Computed values

[HSE06] zinc-blende BP [F-43m], H on P's site, charge -1, 1 unpaired electron, H relaxed off the site (remark: from a small supercell, whose images affect the defect strongly): d(H–B) for the 4th closest B atom among the neighbours of H and of its initial site = 2.55 Å, H–B stretching force constant for the 4th nearest B among the neighbors of H and of its initial site = 0.8 eV/Å², hydrogen–phosphorus separation (2nd–3rd closest P atoms neighbouring H or its initial position) = 2.57 Å, H–P stretching force constant for the 2nd to 3rd nearest P atoms among the neighbors of H and of its initial site = 1.1 eV/Å²